Relaxed structures from a DFT study of S on As's site at the Al core of the 90° Shockley partial in AlAs (F-43m)

They can include metastable forms and reference structures, such as a clean host or a free molecule. Learned potentials proposed many of the starting structures, and made any amorphous part.

The defect in the dipole's cell (Al288As287S, charge +1), relaxed in r2SCAN:
576
Lattice="19.6482 -19.728 0.0167 22.0094 19.728 -0.0284 0 0 16.0645" pbc="T T T"
Al 22.731 -16.022 0.011
As 15.679 -13.551 0.011
Al 18.008 -12.733 0.011
As 10.989 -10.258 0.023
As 17.979 -10.268 0.008
Al 20.305 -9.451 0.006
Al 13.318 -9.413 0.014
As 20.342 -6.987 0.007
As 27.229 -7.005 0.002
Al 15.725 -6.155 0.006
Al 22.664 -6.161 0.003
Al 29.538 -6.221 0.023
Al 8.604 -6.136 0.009
As 29.604 -3.751 0.019
As 36.276 -3.798 -0.007
As 8.506 -3.681 0.028
As 22.793 -3.697 0
Al 3.811 -2.86 0.009
Al 18.217 -2.86 0.009
Al 1.095 0.419 0.012
Al 7.919 0.406 0.039
As 35.473 2.835 0.01
As 21.201 2.878 -0.005
Al 23.53 3.717 -0.006
Al 37.798 3.712 -0.014
Al 16.696 3.762 -0.004
As 30.654 6.122 0.04
As 16.757 6.201 0.006
As 23.638 6.175 0
Al 19.053 7.004 0
Al 25.967 6.991 0.006
Al 32.99 6.975 0.006
As 12.155 9.419 -0.011
As 19.068 9.455 0.007
As 26.001 9.454 0.001
Al 14.457 10.214 0.028
Al 21.368 10.284 -0.003
Al 28.326 10.279 0.012
As 21.323 12.744 -0.007
As 28.296 12.745 -0.005
Al 16.719 13.481 -0.002
Al 23.63 13.569 -0.011
As 23.511 16.028 -0.024
Al 18.882 16.829 -0.023
As 3.433 -0.415 0.069
Al 30.637 3.637 0.1
As 14.429 12.661 0.075
Al 31.92 -3.022 0.231
Al 13.979 0.63 0.226
As 32.476 -0.612 0.745
Al 11.663 0.619 1.341
As 34.777 -0.617 1.751
S 12.242 -3.623 1.894
As 28.852 -0.475 1.943
Al 24.38 0.431 1.935
As 10.97 2.929 1.919
As 16.975 -16.84 2.013
Al 19.29 -16.013 2.018
As 19.173 -13.555 2.016
As 26.065 -13.528 1.99
Al 14.478 -12.758 2.021
Al 21.486 -12.737 2.014
As 14.477 -10.27 2.016
As 21.452 -10.277 2.012
As 28.338 -10.282 1.997
Al 16.818 -9.451 2.019
Al 23.761 -9.45 2.011
Al 30.652 -9.529 2.009
Al 9.836 -9.396 2.036
As 30.642 -7.094 2.016
As 16.862 -6.979 2.024
As 23.79 -6.993 2.01
As 9.842 -6.884 2.025
Al 19.203 -6.161 2.016
Al 26.1 -6.188 2.007
Al 12.183 -6.062 1.974
As 5.028 -3.671 2.026
As 19.333 -3.697 2.02
As 26.197 -3.724 2.001
Al 35.149 -3.05 2.018
Al 21.677 -2.857 2.005
Al 28.503 -2.935 2.018
Al 14.797 -2.796 2.009
As 22.027 -0.408 1.987
Al 17.56 0.414 2.028
Al 39.317 0.435 1.969
As 4.225 2.872 1.999
As 17.771 2.872 2.006
As 24.7 2.881 1.992
Al 34.197 3.588 2.021
Al 20.076 3.707 2.008
Al 27.066 3.686 2.003
Al 6.489 3.754 1.963
Al 13.236 3.796 1.968
As 34.149 6.087 2.004
As 13.297 6.229 2.005
As 20.18 6.165 2.009
As 27.146 6.156 2.01
Al 8.715 7.005 1.957
Al 15.605 6.986 2.014
Al 22.489 7.001 2.009
As 15.612 9.429 2.032
As 22.523 9.463 2.008
As 29.521 9.46 2.022
Al 17.908 10.252 2.016
Al 24.839 10.291 2.008
As 17.867 12.706 2.017
As 24.81 12.756 2.001
Al 20.156 13.547 2.002
Al 27.128 13.594 2.006
As 20.037 16.007 1.987
Al 22.323 16.851 1.983
As 21.986 19.305 1.984
Al 32.933 -6.312 2.124
Al 7.343 -2.782 2.062
As 15.263 -0.405 2.056
Al 4.633 0.427 2.053
Al 29.491 6.969 2.051
As 7.016 -0.341 2.177
As 31.766 2.785 2.155
As 32.89 -3.874 2.267
Al 31.081 0.412 2.479
As 11.809 -0.428 3.634
Al 11.205 -2.773 3.918
As 38.113 -0.422 3.919
Al 27.706 0.417 3.898
Al 35.736 0.418 3.887
As 20.44 -16.85 4.024
Al 22.742 -16.022 4.027
As 15.676 -13.56 4.024
As 22.629 -13.567 4.022
Al 18.006 -12.739 4.023
Al 24.928 -12.744 4.015
As 10.991 -10.269 4.037
As 17.981 -10.276 4.023
As 24.885 -10.292 4.016
Al 20.306 -9.456 4.02
Al 27.189 -9.5 4.009
Al 13.312 -9.399 4.01
As 27.185 -7.059 4.016
As 20.346 -6.994 4.02
As 13.337 -6.889 3.999
Al 29.5 -6.344 4.024
Al 22.663 -6.163 4.016
Al 15.708 -6.134 4.029
Al 8.678 -6.011 4.044
As 29.491 -3.922 4.009
As 36.283 -3.774 4.049
As 22.788 -3.703 4.011
As 8.732 -3.495 4.019
Al 3.79 -2.87 4.026
Al 25.107 -2.879 4.006
Al 18.201 -2.844 4.024
As 3.44 -0.42 4.017
As 25.405 -0.422 3.976
Al 1.119 0.425 3.998
Al 14.095 0.392 4.044
Al 20.927 0.426 4.026
As 28.216 2.842 4.033
As 14.325 2.859 3.96
As 21.214 2.878 4.012
As 35.451 2.862 4.009
As 7.566 3.011 3.997
Al 16.625 3.686 4.006
Al 23.543 3.713 4.004
Al 37.794 3.704 3.987
Al 9.867 3.779 3.951
As 16.722 6.144 4.02
As 9.859 6.223 3.959
As 23.652 6.177 4.011
Al 12.156 7.012 4.008
Al 19.026 6.971 4.016
Al 25.981 7.004 4.015
Al 32.991 6.962 4.019
As 12.149 9.449 4.017
As 19.054 9.428 4.019
As 26.025 9.477 4.012
Al 14.464 10.204 4.047
Al 21.355 10.269 4.015
Al 28.354 10.321 4.023
As 21.315 12.729 4.009
As 28.36 12.81 4.008
Al 16.72 13.496 4.033
Al 23.619 13.559 4.006
As 23.497 16.017 3.993
Al 18.879 16.851 3.986
As 15.8 -3.666 4.058
As 18.58 -0.406 4.079
As 30.65 6.114 4.082
As 14.447 12.64 4.091
Al 30.624 3.63 4.151
Al 31.702 -3.048 4.27
Al 8.045 0.614 4.263
As 31.189 -0.627 4.804
Al 10.369 0.575 5.36
As 28.877 -0.621 5.78
As 34.805 -0.481 5.927
Al 39.298 0.423 5.937
As 10.987 2.909 5.925
As 16.955 -16.849 6.025
Al 19.278 -16.023 6.031
As 19.164 -13.563 6.034
As 26.063 -13.526 6.037
Al 14.511 -12.716 6.03
Al 21.48 -12.745 6.032
As 21.443 -10.284 6.031
As 28.339 -10.282 6.018
As 14.489 -10.24 6.018
Al 23.752 -9.461 6.023
Al 30.648 -9.508 6.044
Al 9.826 -9.406 6.046
Al 16.828 -9.44 6.029
As 16.87 -6.977 6.027
As 23.774 -7.006 6.027
As 9.838 -6.912 6.042
Al 19.207 -6.16 6.026
Al 26.085 -6.218 6.025
Al 12.183 -6.069 6.037
As 26.157 -3.765 6.023
As 5.019 -3.698 6.018
As 19.338 -3.702 6.023
As 12.254 -3.583 6.005
Al 28.466 -3.042 6.006
Al 21.68 -2.863 6.021
Al 35.124 -2.947 6.038
Al 7.332 -2.798 6.032
As 22.041 -0.417 6.026
Al 24.36 0.441 6.004
As 4.216 2.876 6.024
As 17.748 2.867 6.019
As 24.683 2.889 6.02
Al 13.268 3.722 5.979
Al 20.065 3.697 6.016
Al 27.035 3.706 6.019
Al 6.488 3.754 6.03
As 13.291 6.173 6
As 20.174 6.158 6.022
As 27.134 6.17 6.029
As 34.196 6.166 6.026
Al 8.717 7.001 5.979
Al 15.594 6.968 6.03
Al 22.487 6.991 6.018
As 22.52 9.453 6.021
As 29.51 9.465 6.037
Al 17.907 10.236 6.028
Al 24.836 10.279 6.02
As 17.876 12.687 6.028
As 24.802 12.741 6.012
Al 20.157 13.552 6.015
Al 27.119 13.574 6.012
As 20.037 16.016 5.997
Al 22.326 16.858 5.999
As 22.001 19.317 5.973
As 30.64 -7.069 6.053
Al 32.942 -6.304 6.111
Al 14.662 -2.785 6.08
As 6.752 -0.406 6.097
Al 4.474 0.416 6.061
Al 17.384 0.424 6.075
Al 34.275 3.7 6.052
Al 29.475 6.985 6.067
As 15.609 9.415 6.052
As 32.907 -3.862 6.198
As 14.994 -0.346 6.187
As 31.944 2.836 6.174
Al 32.593 0.455 6.49
As 10.226 -0.409 7.67
Al 10.83 -2.784 7.933
Al 27.944 0.42 7.915
Al 35.96 0.399 7.888
Al 9.888 3.752 7.942
As 20.431 -16.852 8.041
Al 22.731 -16.022 8.044
As 22.632 -13.561 8.04
As 15.677 -13.55 8.043
Al 18.006 -12.731 8.044
Al 24.922 -12.702 8.031
As 17.977 -10.267 8.042
As 24.897 -10.253 8.033
Al 27.209 -9.462 8.026
Al 13.323 -9.427 8.036
Al 20.302 -9.449 8.039
As 13.367 -6.953 8.016
As 20.34 -6.985 8.04
As 27.229 -7.006 8.035
Al 22.661 -6.161 8.036
Al 15.718 -6.146 8.037
As 36.276 -3.798 8.025
As 8.518 -3.671 8.048
As 15.851 -3.69 8.034
As 22.791 -3.696 8.033
Al 3.818 -2.86 8.039
Al 18.213 -2.864 8.036
Al 25.116 -2.865 8.025
As 18.586 -0.425 8.025
As 25.562 -0.418 7.953
As 38.263 -0.433 7.975
Al 1.099 0.419 8.044
Al 20.906 0.427 8.014
As 35.473 2.835 8.042
As 7.629 2.876 8.008
As 21.2 2.877 8.027
As 28.246 2.861 8.005
As 14.408 3.014 8.014
Al 23.529 3.716 8.026
Al 37.797 3.714 8.018
Al 16.691 3.76 8.031
As 9.858 6.197 7.977
As 16.756 6.199 8.039
As 23.638 6.174 8.032
Al 12.161 6.977 8.009
Al 19.053 7.004 8.033
Al 25.966 6.99 8.038
Al 32.988 6.973 8.038
As 12.155 9.417 8.021
As 19.068 9.455 8.039
As 26 9.454 8.033
Al 21.368 10.284 8.029
Al 28.325 10.279 8.046
As 21.324 12.744 8.025
As 28.297 12.745 8.027
Al 16.719 13.48 8.03
Al 23.63 13.57 8.021
As 23.516 16.029 8.006
Al 18.883 16.83 8.01
As 10.989 -10.264 8.057
Al 29.538 -6.221 8.055
Al 8.605 -6.127 8.053
As 29.603 -3.751 8.051
As 3.438 -0.415 8.101
Al 7.933 0.405 8.065
Al 30.636 3.635 8.132
As 30.652 6.118 8.072
Al 14.456 10.213 8.06
As 14.429 12.66 8.107
Al 31.92 -3.022 8.264
Al 13.979 0.619 8.286
As 32.475 -0.612 8.777
Al 11.653 0.605 9.384
As 34.777 -0.617 9.783
As 12.257 -3.575 9.893
As 10.97 2.926 9.95
As 16.974 -16.838 10.046
As 19.172 -13.554 10.049
As 26.066 -13.528 10.022
Al 21.485 -12.735 10.047
As 21.45 -10.275 10.045
As 28.339 -10.285 10.027
Al 30.652 -9.53 10.041
Al 23.759 -9.45 10.044
As 30.642 -7.094 10.048
As 23.788 -6.992 10.043
Al 19.195 -6.158 10.049
Al 26.098 -6.188 10.039
Al 12.187 -6.059 9.989
As 26.194 -3.724 10.034
Al 21.672 -2.858 10.038
Al 14.701 -2.81 10.022
As 28.851 -0.475 9.975
As 22.027 -0.409 10.018
Al 24.378 0.43 9.967
Al 39.318 0.436 10.001
As 4.227 2.871 10.03
As 17.773 2.872 10.039
As 24.698 2.879 10.024
Al 20.075 3.708 10.04
Al 27.064 3.683 10.035
Al 6.49 3.754 9.993
Al 13.235 3.795 9.999
As 34.149 6.086 10.036
As 13.297 6.229 10.036
As 20.181 6.166 10.042
As 27.143 6.152 10.042
Al 8.717 7.001 9.985
Al 15.605 6.987 10.046
Al 22.489 7.002 10.041
As 22.523 9.463 10.04
Al 17.908 10.252 10.048
Al 24.839 10.291 10.04
As 17.867 12.706 10.049
As 24.81 12.756 10.033
Al 20.157 13.548 10.034
Al 27.129 13.595 10.036
As 20.039 16.007 10.019
Al 22.326 16.851 10.014
As 21.987 19.306 10.016
Al 19.289 -16.012 10.05
Al 14.477 -12.757 10.054
As 14.474 -10.273 10.05
Al 9.826 -9.4 10.068
Al 16.813 -9.446 10.052
As 16.855 -6.975 10.057
As 9.84 -6.906 10.056
As 5.032 -3.669 10.057
As 19.33 -3.695 10.054
Al 35.149 -3.05 10.051
Al 28.501 -2.936 10.05
Al 7.354 -2.787 10.088
As 15.278 -0.42 10.093
Al 4.643 0.426 10.084
Al 17.553 0.414 10.064
Al 34.197 3.588 10.054
Al 29.487 6.963 10.083
As 15.613 9.43 10.064
As 29.515 9.449 10.054
Al 32.933 -6.312 10.156
As 7.026 -0.341 10.206
As 31.766 2.784 10.187
As 32.89 -3.874 10.299
Al 31.08 0.412 10.511
As 11.802 -0.391 11.704
Al 27.704 0.416 11.931
Al 35.736 0.419 11.919
Al 24.929 -12.745 12.046
As 24.885 -10.293 12.048
Al 27.19 -9.501 12.039
Al 13.313 -9.398 12.05
As 27.186 -7.06 12.047
As 13.336 -6.905 12.03
Al 22.66 -6.163 12.049
As 29.491 -3.923 12.041
As 22.784 -3.702 12.046
Al 25.104 -2.879 12.039
Al 11.191 -2.751 11.964
As 3.444 -0.419 12.047
As 25.404 -0.423 12.009
As 38.113 -0.422 11.95
Al 1.122 0.425 12.029
As 14.327 2.867 11.993
As 21.215 2.878 12.044
As 35.451 2.863 12.042
As 7.565 3.012 12.028
Al 16.626 3.69 12.036
Al 23.543 3.713 12.036
Al 37.793 3.707 12.021
Al 9.867 3.78 11.98
As 9.86 6.225 11.991
As 23.652 6.177 12.043
Al 12.156 7.013 12.038
Al 19.027 6.974 12.047
Al 25.98 7.003 12.046
As 12.15 9.449 12.049
As 26.024 9.476 12.045
Al 21.355 10.27 12.047
As 21.315 12.73 12.042
As 28.359 12.809 12.039
Al 23.62 13.56 12.037
As 23.499 16.018 12.025
Al 18.88 16.851 12.017
As 20.441 -16.85 12.055
Al 22.743 -16.023 12.058
As 15.674 -13.557 12.06
As 22.629 -13.567 12.053
Al 18.005 -12.737 12.056
As 10.991 -10.273 12.067
As 17.978 -10.273 12.056
Al 20.303 -9.454 12.053
As 20.342 -6.992 12.052
Al 29.5 -6.344 12.056
Al 15.697 -6.12 12.062
Al 8.678 -6.008 12.062
As 36.283 -3.774 12.08
As 15.8 -3.653 12.072
As 8.714 -3.49 12.07
Al 3.793 -2.87 12.055
Al 18.188 -2.846 12.057
As 18.586 -0.408 12.11
Al 14.097 0.399 12.061
Al 20.928 0.425 12.058
As 28.215 2.84 12.065
As 16.724 6.147 12.052
As 30.649 6.111 12.114
Al 32.99 6.962 12.051
As 19.055 9.43 12.051
Al 14.464 10.204 12.079
Al 28.353 10.321 12.052
As 14.447 12.641 12.123
Al 16.721 13.496 12.065
Al 30.623 3.628 12.183
Al 31.701 -3.048 12.302
Al 8.043 0.615 12.299
As 31.188 -0.627 12.836
Al 10.368 0.605 13.398
As 28.877 -0.621 13.812
As 28.339 -10.281 14.05
Al 28.466 -3.042 14.038
As 34.805 -0.481 13.959
Al 24.361 0.441 14.037
Al 39.298 0.423 13.968
As 10.983 2.931 13.969
As 17.75 2.87 14.05
Al 13.269 3.729 14.009
Al 20.067 3.698 14.047
As 13.291 6.178 14.032
Al 8.717 7.002 14.01
As 24.8 12.74 14.044
Al 20.157 13.553 14.047
Al 27.118 13.572 14.04
As 20.037 16.017 14.029
Al 22.325 16.859 14.03
As 22.002 19.317 14.004
As 16.955 -16.849 14.057
Al 19.278 -16.023 14.062
As 19.165 -13.563 14.065
As 26.063 -13.527 14.069
Al 14.51 -12.711 14.069
Al 21.48 -12.745 14.063
As 21.444 -10.284 14.062
As 14.486 -10.233 14.062
Al 23.752 -9.461 14.054
Al 30.648 -9.508 14.075
Al 9.826 -9.406 14.072
Al 16.827 -9.438 14.063
As 30.641 -7.068 14.085
As 16.867 -6.974 14.057
As 23.774 -7.006 14.058
As 9.838 -6.911 14.067
Al 32.942 -6.303 14.143
Al 19.206 -6.159 14.06
Al 26.086 -6.219 14.057
Al 12.18 -6.064 14.053
As 26.157 -3.765 14.055
As 5.01 -3.701 14.058
As 19.332 -3.701 14.058
As 12.257 -3.573 14.079
Al 21.677 -2.863 14.057
Al 35.125 -2.947 14.07
Al 7.317 -2.802 14.052
Al 14.67 -2.773 14.089
As 6.75 -0.408 14.133
As 22.042 -0.417 14.059
Al 4.472 0.416 14.094
Al 17.39 0.427 14.099
As 4.216 2.876 14.057
As 24.683 2.889 14.052
Al 27.035 3.707 14.051
Al 34.275 3.7 14.085
Al 6.488 3.754 14.061
As 20.175 6.159 14.054
As 27.134 6.17 14.061
As 34.196 6.167 14.059
Al 15.595 6.971 14.061
Al 22.487 6.991 14.051
Al 29.475 6.985 14.098
As 15.609 9.417 14.084
As 22.52 9.453 14.053
As 29.51 9.465 14.068
Al 17.908 10.237 14.06
Al 24.836 10.278 14.052
As 17.876 12.688 14.061
As 32.908 -3.862 14.23
As 15.001 -0.338 14.21
As 31.944 2.836 14.207
Al 32.593 0.455 14.522
As 10.223 -0.404 15.714
Al 10.782 -2.776 15.912
Al 27.946 0.421 15.948
Al 35.96 0.399 15.92
As 25.564 -0.418 15.986
As 38.263 -0.433 16.007
Al 20.909 0.428 16.046
As 7.629 2.877 16.042
As 28.247 2.862 16.038
As 14.41 3.023 16.045
Al 9.883 3.765 15.98
As 9.855 6.206 16.014
Al 12.161 6.98 16.042
As 20.431 -16.852 16.073
As 22.632 -13.561 16.072
Al 24.922 -12.703 16.063
As 24.898 -10.253 16.064
Al 27.21 -9.461 16.057
As 13.359 -6.916 16.057
As 15.833 -3.696 16.06
Al 25.118 -2.865 16.057
As 18.587 -0.423 16.055
